DFT results

r2SCAN run on SrSc2O4 [Fd-3m] finished: bulk elastic modulus = 138 GPa
r2SCAN run on Nb2Cu2GeSi [P4mm] finished: bulk elastic modulus = 186 GPa